Calculated properties

Compound; Case; Theory; Remark; ε(+1/0) − E_VBM, 4H-SiC [eV]; ε(0/-1) − E_VBM, 4H-SiC [eV]
C on Si's site with added H near the interface of SiO2 on 4H-SiC(11-20); 6.8 Å into the 4H-SiC from interface 1; TASK; "one site in one model; the same calculation in HSE06 missed its lab check"; 1.25; 2.30